Calculated properties

thermal ALD of ZrAl3 on Al-terminated D023-ZrAl3(110) from ZrCpCl3, then Al(C2H5)3, doses: 10 Pa for 2 s then 100 Pa for 10 s, with 5 s purges / a mean-field microkinetic model on rev-vdW-DF2 (worse than guessing on published processes) (remark: this model missed its lab check; the model has no sink for the precursor's carbon, so any that stays limits growth; the cycles deposit an excess of the co-reactant's metal, with solid C favoured; the co-reactant alone keeps depositing its own metal) / net Al atom uptake per ALD cycle at 400 °C: 6.2 atoms/nm² / net Zr atom uptake per ALD cycle at 400 °C: 0.0056 atoms/nm²
thermal ALD of Ni2Al3 on Al-terminated Ni2Al3(10-11) from Ni(dmap)2, then AlH(CH3)2, doses: 10 Pa for 2 s then 100 Pa for 10 s, with 5 s purges, dmap: 1-dimethylamino-2-propoxide / a mean-field microkinetic model on r²SCAN+rVV10//rev-vdW-DF2 (worse than guessing on published processes) (remark: this model missed its lab check; growth from the precursor alone may be false; the precursor already loosens a ligand as it lands; the model has no sink for the precursor's carbon, so any that stays limits growth; saturation is unsure, as dense layers rebuild the surface; the cycles deposit an excess of the co-reactant's metal, off the film's composition, with solid Al2O3 favoured; the amount may depend on the film's assumed reach; the co-reactant alone keeps depositing its own metal; not yet steady) / net Al atom uptake per ALD cycle at 300 °C: 140000 atoms/nm² / net Ni atom uptake per ALD cycle at 300 °C: 5.5 atoms/nm²